Computed values

We ran HSE on orthorhombic Rh6NiAl5(010) [Cmmm] (6.3 Å slab) (remark: doubtful: it includes the strain energy of another functional's geometry) and found that its surface energy is 2.26 J/m². When a neutral vacant scandium site in tetragonal ScGa2AlN4 [P-4m2] (32-site supercell, all Δμ = 0 relative to the elemental phases) is calculated with AM05 (remark: doubtful: it includes the strain energy of another functional's geometry), the formation energy is 8.92 eV. We ran r²SCAN on hexagonal Ti4Co3(0001) [P63/m] (8.4 Å slab) and found that its density of states within about 0.2 eV of the Fermi level is 1.029 states/eV per atom. When tetragonal Nb3Cu2(110) [I4/mmm] (9.2 Å slab) is calculated with r²SCAN, the surface energy is 2.04 J/m².